We ran PBEsol on the Σ35 (513)[11-2] symmetric tilt grain boundary in fcc Cu (pulled along its normal at 0 K with the lateral lattice held, 40-site bicrystal 4.4 Å across at its narrowest with boundaries 12 Å apart, 450 eV cutoff, strain counted from the clean bicrystal's length, tension positive) (remark: not fully relaxed) and found that its normal stress at 23.25% elongation is 13.3 GPa, its normal stress at 24% elongation is 13.7 GPa and its normal stress at 27% elongation is 13.4 GPa.
We ran ωB97X-D3(BJ) on the gas-phase reaction between Sb(N(CH3)2)3 and AlH3 that forms SbH(N(CH3)2)2 and AlH2(N(CH3)2) and found that its Sb-H bond length in the first product (bond formed by the reaction) is 1.71 Å, its Sb–H Mayer bond order in the first product (new bond) is 0.96, its Hirshfeld charge q(Sb) in the first product is 0.37 e, its r_Al–N (new bond in product 2) is 1.77 Å, its Mayer bond index for the Al-N bond formed in the second product is 1.20 and its Hirshfeld atomic charge of Al in the second reaction product is 0.49 e.
When dissolved Cd in VN in P-6m2 (rich limits set by the pure elements or spontaneous vacancies, ignoring other compounds) is calculated with r2SCAN (remark: this method missed its lab check; a structure wasn't relaxed in its final electronic state; this route is in doubt), the equilibrium activation energy for diffusion by the V vacancy mechanism, relative to its most stable site (V-rich limit) is 6.49 eV, the equilibrium E_a for N-vacancy-assisted diffusion from the ground-state site, V-rich is 7.18 eV, the equilibrium E_a for V-vacancy-assisted diffusion from the ground-state site, N-rich is 3.78 eV and the equilibrium activation energy Q for diffusion via N vacancies in the N-rich limit, measured from its lowest-energy site is 15.31 eV.
We ran rev-vdW-DF2//r²SCAN+rVV10 on the reaction N(g) → N(surface) on originally adsorbate-free NiSi(010) (space group setting Pnma, shortest cell edge b) after an uptake of 10.6 N atoms/nm² (1.13 nm² cell) (remark: not checked against measurements; a rebuilt layer, which a real surface needn't reach; the starting surface has a lower form) and found that its integral reaction energy at this coverage, averaged from zero coverage is -5.94 eV.
When hafnium incorporated on the indium sublattice paired with nitrogen incorporated on the oxygen sublattice in c-In2O3 (in its lowest form at each charge) is calculated with HSE06 (remark: the pair may not be bound; not checked against measurements), the (+/0) donor level above the valence band is 1.46 eV, the pressure dependence of the (+1/0) level above E_V, d(E_T − E_V)/dP is -6 meV/GPa and the rate of change with pressure of E_C − E_T for the (+1/0) level is 43 meV/GPa.
We ran RPBE + harmonic transition-state theory on rescaled r²SCAN geometries and vibrations on diffusion of interstitial sulfur in iridium silicide IrSi in Pnma (on the way S takes a site of Si and pushes that atom out, in the slowest direction, along [010]) (remark: not checked against measurements; one saddle of the network is mostly a move of host atoms, with an assumed prefactor; most of the impurity would be trapped at vacancies, so a measured diffusivity would be lower) and found that its log₁₀[D(100 °C)/(m² s⁻¹)] is -28.5, its log₁₀[D(400 °C)/(m² s⁻¹)] is -18.6, its log₁₀[D(800 °C)/(m² s⁻¹)] is -14.0, its diffusion activation energy Q (from the slope of the Arrhenius plot at 400 °C) is 1.65 eV and its log10 of the diffusion pre-exponential factor D_0 (m²/s) at 400 °C is -6.2.
We ran HSE06 on aluminum incorporated on the germanium sublattice in argutite (GeO2) (net spin 1 μB at charge 0 and 0 μB at charge -1) and found that its (0/-) acceptor level above the valence band is 0.24 eV and its (0/-) acceptor level below the conduction band is 3.53 eV.
When Ag-segregated Ru(0001)/α-quartz SiO2(0001) coincidence interface, O-terminated (most stable site, one solute atom per 0.82 nm², matched at 13:4 surface cells, rotated by 13.9°, SiO2 strained by -0.9% and -0.9%) is calculated with r2SCAN (remark: an idealized interface, with no sites tried inside the SiO2), the closest Ag-O separation at the solute atom is 2.62 Å, the closest Ag-Ru separation at the solute atom is 2.75 Å, the closest Ag-Si separation at the solute atom is 3.34 Å, the Bader charge of solute Ag is 0.19 e and the Voronoi volume V_V of solute Ag is 16.0 Å^3.
When interstitial Li at the Si core of the basal 30° Shockley partial in SiC in P63mc (4H polytype, Burgers vector 1/3⟨1-100⟩, line along ⟨11-20⟩, glide plane (0001), core structure: glide set, with its core atoms paired along the line, one defect per 12.3 Å of line) is calculated with dielectric-dependent r²SCAN hybrid on r²SCAN geometries (remark: the same calculation in r2SCAN missed its lab check in Si), the defect–dislocation interaction energy at defect charge q = +1, with attraction counted as positive is 0.85 eV.
When germanium diffusing by the vacancy mechanism in titanium silicide TiSi in Pnma (on Si's site, paired with a vacancy of Si, axes b < c < a) is calculated with optB86b-vdW on r²SCAN geometries (remark: the same calculation in r2SCAN missed its lab check), the extrinsic diffusion activation energy (fixed vacancy concentration) is 2.74 eV.
We ran r²SCAN on PBEsol geometries on antisite disorder in vanadium silicide VSi2 in P6222 (long-range order parameter 0.50, where 1 is ordered and 0 random, begun with parallel moments) (remark: the lattice partly rebuilt itself on relaxing; a cell changed shape, which a film might not allow; this functional tends to overestimate metals' moments) and found that its average local moment magnitude is 0.02 μB and its maximum absolute atomic magnetic moment is 0.86 μB.
We ran rev-vdW-DF2 on the reaction Ru(Me-amd)2(CO)2* → Ru(Me-amd)2(CO)* + CO* on Al-terminated RuAl(100) precovered with 4.3 C2H5 per nm² (1.61 nm² cell, Me-amd: N,N'-dimethylacetamidinate) and found that its length of the breaking Ru-C bond in the transition state is 2.54 Å, its magnitude of the imaginary frequency at the transition state in the rigid-slab approximation is 102 cm-1, its total net Bader charge of the adsorbed species in the TS geometry is -2.76 e and its ZPE difference between transition state and initial state is 0.02 eV.
When the wet-etch step in which aqueous H2O2 breaks the Ge-O bond of the GeO2 cluster model Ge(OGeH3)(OH)2-OGeH3 while keeping its own O-O bond (3 further explicit waters, etchant at 1 mol/L, associative path) is calculated with LC-ωPBE-D3(BJ)/SMD//B3LYP-D4 (remark: this method missed its lab check), the Gibbs free energy of the first transition state (Ge-O bond formation and H transfer) relative to the separated reactants at 25 °C is 61.4 kJ/mol, the Gibbs free energy of the first intermediate (adduct) relative to the separated reactants at 25 °C is 55.8 kJ/mol, the ΔG of TS2 vs. separated reactants (H transfer, 25 °C) is 60.4 kJ/mol and the G_rel of the 3rd TS (Ge-O bond-breaking step, T = 25 °C, zero at isolated reactants) is 54.1 kJ/mol.
When the band of the antisymmetric deformation of CH3 bonded to Al and Ru (the lower in wavenumber of 2 such; one mode per cell) at the reacting site after the step AlMe3 → AlMe2* + Me* on Ru(0001) with hcp-site O at one-quarter-monolayer coverage in a (2×2) arrangement (1.0 nm² cell) is calculated with r²SCAN+rVV10 (remark: such values missed their lab check in r2SCAN+rVV10; the product may have lower forms), the harmonic normal-mode frequency is 1352 cm-1 and the harmonic vibrational frequency upon H-to-D isotopic substitution is 973 cm-1.
When Cu substituting for Mo at the (114)[1-10] symmetric tilt grain boundary in C11b MoSi2 (substituting for Mo 2.6 Å from the boundary plane, one solute atom per 0.81 nm²) is calculated with r2SCAN (remark: not checked against measurements), the segregation energy relative to a substitutional site in bulk MoSi2 (negative = favorable segregation) is -0.58 eV.
When Al on Si's site next to Sn on Si's site in α-quartz SiO2 in P3221 (charge 0, spin 1/2, about C1 symmetry, nucleus: Si with 4 O at 1.60 to 1.62 Å, 4.62 Å from the atom with the most spin) is calculated with DD-PBE0 on HSE06 geometries (remark: HSE06, which gave the structure, may spread the hole too far; the isotropic part lacks core polarization), the isotropic hyperfine constant a(²⁹Si) is 0.65 MHz and the axial component b of the ²⁹Si hyperfine tensor (A∥ = a + 2b) is -0.12 MHz.
When an In atom (bonded to 5 O and 1 H; to 6 O without the defect; 2.00 Å from the defect) at an O vacancy holding one H (charge +1; as H on metal; the missing O was bonded to 2 In and 1 Zn; nearest metals Zn at 2.0 Å, In at 2.1 Å, In at 2.5 Å, Zn at 2.8 Å and Zn at 3.2 Å) in amorphous In-Zn oxide (In:Zn = 1:5) is calculated with r2SCAN (remark: such values missed their lab check, which had only other elements; a learned potential made the glass), the C_Q (e²qQ/h) of ¹¹⁵In is -154 MHz and the EFG tensor asymmetry is 0.38.
When subsurface F_i in Mo(100) (1.3 F atoms/nm², most stable site 2.15 to 4.3 Å deep) is calculated with r²SCAN+rVV10 on rescaled rev-vdW-DF2 geometries (remark: the same calculation in rev-vdW-DF2 missed its lab check on pure metals), the absorption energy E_abs of F referenced to HF(g) − 1/2 H2(g) (negative when exothermic) is 4.05 eV and the E_rel with respect to F_ads is 5.91 eV.
We ran HSE06 on r²SCAN geometries on an O atom (bonded to 1 In and 3 Zn; 2.82 Å from the defect) at an O vacancy holding two H (charge 0; as two H on metals; the missing O was bonded to 1 Ga and 3 Zn; nearest metals Ga at 1.6 Å, Zn at 2.1 Å, Zn at 2.2 Å, Zn at 2.7 Å and Zn at 3.4 Å) in amorphous In-Ga-Zn oxide (In:Ga:Zn = 1:3:6) (remark: such values missed their lab check; a learned potential made the glass) and found that its nuclear quadrupole coupling constant C_Q of ¹⁷O is 1.60 MHz.
We ran HSE06 on Ca on Sn's site in rutile SnO2 in P42/mnm (charge -1, spin 1/2, about Cs symmetry, nucleus: Sn with 6 O at 1.99 to 2.08 Å, 4.77 Å from the atom with the most spin) and found that its net spin within the atom's Voronoi cell is 0.000 electrons.
When gallium incorporated on the aluminum sublattice paired with a vacant nitrogen site in wurtzite AlN in P63mc (charge 0, spin 1/2, about C1 symmetry, nucleus: Ga with 3 N at 1.97 to 2.00 Å, part of the defect and with the most spin) is calculated with r²SCAN on HSE06 geometries (remark: the sign means little, as η is near 1), the ⁶⁹Ga quadrupole coupling constant is 9.66 MHz.
We ran r2SCAN on an O atom (bonded to 1 In and 2 Zn at 1.98 to 2.07 Å) in amorphous InZnO_x (In/Zn = 1/2) (defect-free, quenched sample 4) (remark: such values missed their lab check; a learned potential made the glass) and found that its nuclear quadrupole coupling constant C_Q of ¹⁷O is 3.56 MHz and its EFG tensor asymmetry is 0.36.
When an O vacancy near the interface of amorphous SiO2 on monolayer MoS2 (4.5 Å into the amorphous SiO2 from interface 1, total charge 0, reaction: Si-Si + H2 → Si-H + H-Si) is calculated with RPBE (remark: one path at one site in one model; may include a change elsewhere in the stack; not checked against measurements), the ΔE_IS vs. neutral site + H2(g) is 0.09 eV, the transition-state energy, E_TS, with the bare neutral site and H2 in the gas phase as the energy zero is 2.89 eV and the ΔE_FS vs. neutral site + H2(g) is 0.08 eV.
We ran ωB97X-D3(BJ) on the gas-phase ligand exchange MoCp2Cl2 + SiH3N(CH3)2 → Mo(N(CH3)2)Cp2Cl + SiH3Cl and found that its molar reaction entropy Δ_rS at T = 298 K and p = 1 bar is -34.1 J/(mol K) and its zero-point energy correction to the reaction enthalpy is -1.5 kJ/mol.
When the potassium interstitial in zinc-blende CdS (with chemical potentials relative to the elements of 0 eV for K) is calculated with r²SCAN with HSE06 band edges (remark: a lower state may be missing; not checked against measurements), the ΔE_f(q = +1) with the Fermi energy at the VBM is -1.25 eV and the formation energy with the Fermi level at midgap is -0.20 eV.
When the reaction N-H* + Sb(OEt)3 → N-Sb(OEt)2* + EtOH (first ligand exchange) on β-Si3N4 (0001) surface with NH2 and NH densities of 6.0 and 6.0 nm⁻², respectively (1.50 nm² cell) is calculated with rev-vdW-DF2//r²SCAN+rVV10 (remark: not checked against measurements), the E_ads of the unreacted molecule (negative = bound) is -0.86 eV, the net reaction energy including product desorption, from separated reactants to separated products is -0.19 eV, the ΔE_rxn from the separated reactants to the adsorbed products, prior to desorption is -0.71 eV and the E_des of the gaseous product is 0.51 eV.
When the gas-phase dissociative ionization e⁻ + Cr(C6H6) → Cr + C6H6⁺ + 2 e⁻ is calculated with B2GP-PLYP-D3(BJ)//ωB97X-D3(BJ) (remark: not checked against measurements), the thermochemical threshold at 0 K is 9.40 eV.
We ran BEEF-vdW on rev-vdW-DF2 geometries on an ordered monolayer of the amine C12H27N (R-NH2 → RNH2*, R = dodecyl) on pristine (110) surface of rutile TiO2 (3.49 molecules per nm², 2 per cell) (remark: this kind of calculation missed its lab check; sensitive to the slab's thickness; such changes were mostly too negative) and found that its change in work function after coating, taken as the vacuum-level step with band bending neglected is -2.12 eV.
We ran ωB97X-D3(BJ) on the gas-phase oxidative addition PtCl2(CO)2 + HBr → PtHBrCl2(CO)2 and found that its molar reaction entropy Δ_rS at T = 298 K and p = 1 bar is -131.2 J/(mol K) and its zero-point energy correction to the reaction enthalpy is 8.4 kJ/mol.
When interstitial Ru in MgZnSe2 in P-4m2 (an ordered alloy) is calculated with r²SCAN+rVV10 with HSE06 band edges (remark: a lower state may be missing), the zero-phonon line (ZPL) for electron capture at q = +2 is 1.74 eV, the relaxation energy E_rel (electron capture, initial charge +2) is 0.49 eV, the average vibrational quantum for electron capture by a centre of charge +2 is 21 meV, the lower bound to the Huang-Rhys S factor for electron capture at a centre in charge state +2 is 23.4, the classical barrier height E_b for radiationless electron capture at defect charge +2 is 0.78 eV and the 300 K emission peak width (FWHM) for capture of a CBM electron by the +2 charge state is 0.39 eV.
When WF6 adsorbed on bare amorphous HfO2 (coverage 0.84 per nm², intact) is calculated with rev-vdW-DF2//r²SCAN+rVV10 (remark: not checked against measurements; one small patch, and a learned potential made the glass; at best metastable, as a reacted form is lower in r2SCAN+rVV10; a bond of the surface opens), the E_slab+ads − E_slab − E_ads,free is -2.17 eV.
We ran r2SCAN on Cl on Te's site next to a vacancy of Cd in zinc-blende CdTe in F-43m (in its lowest form at each charge) (remark: not checked against measurements) and found that its minimum eigenvalue of the elastic dipole tensor P(q = -1), electron chemical potential at the VBM (positive for a defect that expands the host) is -8.8 eV, its elastic dipole tensor, middle principal component, q = -1, E_F at VBM, positive if the defect expands the lattice is -8.8 eV and its maximum eigenvalue of the elastic dipole tensor P_ij for q = -1 and E_F = E_VBM (positive = expansive) is -6.4 eV.